DFT-LDA predicts that monoclinic (P21/c) Hf0.5Zr0.5O2 with Zn on 3.12% of the cation sites and compensating vacancies on 1.56% of the O sites (clamped to the polar phase's (111) plane at +2% biaxial strain, in its own lowest orientation, one quasi-random Zr16Hf15ZnO63 cell) (remark: not checked against measurements) has a calculated VBM–CBM gap (counting any defect levels) of 3.50 eV. HSE06 on r²SCAN+rVV10 geometries gives polar orthorhombic (Pca21) HfO2 with La on 6.25% of the cation sites and compensating vacancies on 1.56% of the O sites (clamped to the polar phase's (001) plane at +1% biaxial strain, in its own lowest orientation, one quasi-random Hf30La2O63 cell) (remark: not checked against measurements) a calculated VBM–CBM gap (counting any defect levels) of 5.07 eV. HSE06 on r²SCAN+rVV10 geometries gives P42/nmc-phase ZrO2 whose cation sites are 6.25% Ag and whose O sites are 4.69% vacant, the vacancies compensating the dopant (σ = 0, single SQS configuration, Zr30Ag2O61) (remark: not checked against measurements) a calculated VBM–CBM gap (counting any defect levels) of 4.32 eV. HSE06 on r²SCAN+rVV10 geometries gives (Zn, Sn)-codoped AlN in the rocksalt structure (25% and 25% of cation sites, respectively) (σ = 0, single SQS configuration, Al24Zn12Sn12N48) (remark: this method missed its lab check) a calculated VBM–CBM gap (counting any defect levels) of 2.96 eV. rev-vdW-DF2 predicts that a bilayer of GaSe-type In2SSe (S-In-In-Se from the bottom) in AbbA BaaB stacking (sites lettered from the bottom, anions in capitals) (remark: not checked against measurements) has a calculated VBM–CBM gap of 1.09 eV. HSE06 on r²SCAN+rVV10 geometries predicts that polar orthorhombic Hf0.5Zr0.5O2 (space group 29) with cation-site Sr at 6.25% and compensating O vacancies on 3.12% of the O sublattice ((111) film, +2% biaxial strain, Hf15Zr15Sr2O62 SQS cell, homogeneous polarization switching with polar and spacer layers interchanged) has a calculated VBM–CBM gap (at the transition state) of 5.42 eV. HSE06 on r²SCAN+rVV10 geometries gives antipolar o-Hf0.5Zr0.5O2 (Pbca) (lattice-matched to the polar phase's (011) plane under +2% biaxial strain, own minimum-energy orientation, cation disorder from a single Hf16Zr16O64 SQS) (remark: not checked against measurements) a calculated VBM–CBM gap of 5.54 eV. HSE06 on r²SCAN+rVV10 geometries gives polar orthorhombic (Pca21) ZrO2 with Sc on 12.5% of the cation sites and compensating vacancies on 3.12% of the O sites ((001) film at 0% biaxial strain, one quasi-random Zr28Sc4O62 cell, uniform polarization reversal with oxygen crossing the cation planes, through Pbcm) a calculated VBM–CBM gap (at the transition state) of 4.64 eV. HSE06 on r²SCAN+rVV10 geometries predicts that a bilayer of GaSe-type GaInSe2 (Se-In-Ga-Se from the bottom) on GaSe-type GaInSe2 (Se-Ga-In-Se from the bottom) in AbbA BaaB stacking (stacking sequence read from the bottom up, capital letters denote anions) (remark: not checked against measurements) has a calculated VBM–CBM gap of 1.94 eV. DFT-LDA predicts that rock salt GaN with Ca on 33.3% of the cation sites and Nb on 16.7% of the cation sites (stress-free, one quasi-random Ga24Ca16Nb8N48 cell) (remark: the same calculation in HSE06 missed its lab check) has a calculated VBM–CBM gap (counting any defect levels) of 1.33 eV. r²SCAN+rVV10 predicts that antipolar o-Hf0.25Zr0.75O2 (Pbca) with 6.25% Mg cation substitution compensated by 3.12% vacancies on the O sublattice (σ = 0, single SQS configuration, Zr23Hf7Mg2O62) (remark: not checked against measurements) has a calculated VBM–CBM gap (counting any defect levels) of 4.23 eV. HSE06 on r²SCAN+rVV10 geometries gives the 180° domain wall on (110) in polar orthorhombic (Pca21) Hf0.75Zr0.25O2 (a twin that exchanges a and b, by the operation (b,-a,-c), cations ordered with one Zr in each 12-atom cell) (remark: not checked against measurements) a calculated VBM–CBM gap (of a single domain, on the supercell's k-mesh) of 5.83 eV, a calculated VBM–CBM gap (with the walls, on the supercell's k-mesh) of 5.73 eV, a valence-band offset relative to a single domain of 0.06 eV and a ΔEc relative to a single domain of -0.04 eV. DFT-LDA predicts that (Ca, Sn)-codoped AlN in the rocksalt structure (16.7% and 16.7% of cation sites, respectively) (σ = 0, single SQS configuration, Al32Ca8Sn8N48) (remark: the same calculation in HSE06 missed its lab check) has a calculated VBM–CBM gap (counting any defect levels) of 1.73 eV. HSE06 on r²SCAN+rVV10 geometries predicts that rock salt ZnO with Li on 8.33% of the cation sites and B on 8.33% of the cation sites (stress-free, one quasi-random Zn40Li4B4O48 cell) (remark: this method missed its lab check) has a calculated VBM–CBM gap (counting any defect levels) of 3.07 eV. HSE06 on r²SCAN+rVV10 geometries predicts that polar orthorhombic (Pca21) HfO2 with Y on 6.25% of the cation sites and compensating vacancies on 1.56% of the O sites ((111) film at -3% biaxial strain, one quasi-random Hf30Y2O63 cell, lowest unconstrained path found for polarization reversal in 32 formula units) (remark: the saddle is unconfirmed) has a calculated VBM–CBM gap (at the transition state) of 5.66 eV. HSE06 on r²SCAN+rVV10 geometries gives a van der Waals homobilayer of MgI2 (twist angle θ = 0°, AbC BcA stacking) (stacking sequence read from the bottom up, capital letters denote anions) (remark: not checked against measurements) a calculated VBM–CBM gap of 4.40 eV. DFT (PBEsol) predicts that Co-substituted ZnO in the rocksalt structure (Co cation-site fraction 4.17%) (σ = 0, single SQS configuration, Zn46Co2O48) (remark: the same calculation in HSE06 missed its lab check) has a calculated VBM–CBM gap (counting any defect levels) of 0.00 eV. HSE06 on r²SCAN+rVV10 geometries gives antipolar o-ZrO2 (Pbca) with 12.5% Ga cation substitution compensated by 3.12% vacancies on the O sublattice (lattice-matched to the polar phase's (001) plane under +2% biaxial strain, own minimum-energy orientation, cation disorder from a single Zr28Ga4O62 SQS) (remark: not checked against measurements) a calculated VBM–CBM gap (counting any defect levels) of 5.11 eV. DFT-LDA predicts that layered hexagonal (held flat) AlN with Zn on 8.33% of the cation sites and Sn on 8.33% of the cation sites (stress-free, one quasi-random Al40Zn4Sn4N48 cell) (remark: the same calculation in HSE06 missed its lab check) has a calculated VBM–CBM gap (counting any defect levels) of 2.17 eV. HSE06 on r²SCAN+rVV10 geometries predicts that a heterostructure of monolayer SnS2 on polar monolayer CuBiP2S6 (commensurate √3×√3/1×1 stack, 30° relative rotation, matching strain applied to the polar layer, its dipole moment directed towards SnS2, which faces its copper side) (remark: not checked against measurements) has a calculated VBM–CBM gap of 1.55 eV. HSE06 on r²SCAN+rVV10 geometries gives wurtzite AlN doped with Zr (6.25% of cation sites), charge-compensated by cation vacancies (2.08% of cation sites) (biaxially strained (-1%) (0001) film, single Al44Zr3N48 SQS, coherent polarization reversal through the layered hexagonal phase) a calculated VBM–CBM gap (at the transition state) of 3.60 eV. DFT-LDA predicts that a bilayer of WSiGeN4 (N-Ge-N-W-N-Si-N from the bottom) on WSiGeN4 (N-Si-N-W-N-Ge-N from the bottom) in AbBcBbA CbBaBbC stacking (sites lettered from the bottom, anions in capitals) (remark: not checked against measurements) has a calculated VBM–CBM gap of 1.55 eV. HSE06 on r²SCAN+rVV10 geometries predicts that the AbC BcA-stacked PtSSe/PtS2 heterobilayer with PtSSe on top, ordered Se-Pt-S from the bottom (anion positions in capital letters, lowest plane first, strained to remove the lattice mismatch) (remark: not checked against measurements) has a calculated VBM–CBM gap of 1.70 eV. HSE06 on r²SCAN+rVV10 geometries gives wurtzite Al0.75Sc0.25N doped with Hf (6.25% of cation sites), charge-compensated by cation vacancies (2.08% of cation sites) (biaxially strained (0%) (0001) film, single Al32Sc12Hf3N48 SQS, coherent polarization reversal through the layered hexagonal phase) a calculated VBM–CBM gap (at the transition state) of 2.74 eV.